First-principles data

r2SCAN+rVV10 run on m-HfO2 (010) slab in vacuum (P21/c, 6 cation layers), with 2 × (O replaced by NH) on each face per 26 Å² cell (remark: not checked against measurements) finished: Δd_1,2/d_bulk (cation layers counted from the surface, average of both surfaces) = -12.8 %, Δd_2,3/d_bulk (cation layers counted from the surface, average of both surfaces) = 1.6 %, Δd_3,4/d_bulk (cation layers counted from the surface, average of both surfaces) = -0.6 %
r2SCAN+rVV10 run on nonpolar o-phase (Pbcn) Hf0.5Zr0.5O2 (100) film with 6 layers of metal ions and vacuum on both sides, indexed on a 4.9 × 5.7 × 5.2 Å cell, Hf and Zr in alternate planes, in-plane lattice relaxed, with areas as cut, bare (remark: this method missed its lab check) finished: Δd_1,2/d_bulk (cation layers counted from the surface, average of both surfaces) = -2.9 %, Δd_2,3/d_bulk (cation layers counted from the surface, average of both surfaces) = -2.6 %, Δd_3,4/d_bulk (cation layers counted from the surface, average of both surfaces) = -2.7 %
r2SCAN+rVV10 run on a free-standing (110) film of 2 cation layers cut from tetragonal (P42/nmc) ZrO2, indexed on a 3.6 × 3.6 × 5.2 Å cell, in-plane lattice relaxed, with areas as cut, bare, held to its symmetry (remark: this method missed its lab check; the film left that phase as it relaxed, and what it became depends on the search) finished: Δd_1,2/d_bulk (cation layers counted from the surface, average of both surfaces) = 7.0 %